Computed values

We ran HSE06 on r2SCAN geometries on a Ga atom (bonded to 4 O; 3.52 Å from the defect) at an O vacancy (charge +2; the missing O was bonded to 1 In and 2 Ga; nearest metals In at 2.0 Å, Ga at 2.3 Å, Ga at 2.5 Å, Ga at 3.5 Å and Ga at 3.7 Å) in In-Ga-Zn oxide (amorphous, 2:3:1 metal atomic ratio) (remark: such values missed their lab check; a learned potential made the glass; includes a lasting rearrangement of the glass) and found that its ⁷¹Ga C_Q is -9.1 MHz.
When a Ga atom (bonded to 6 O; 3.49 Å from the defect) at an O vacancy (charge 0; the missing O was bonded to 4 In; nearest metals In at 1.7 Å, In at 2.3 Å, In at 2.6 Å, In at 2.7 Å and Ga at 2.9 Å) in amorphous In-Ga mixed oxide with a molar In-to-Ga ratio of 3:1 is calculated with LAK on r2SCAN geometries (remark: such values missed their lab check; a learned potential made the glass; it may ionize in a larger cell), the ⁷¹Ga C_Q is 20.7 MHz.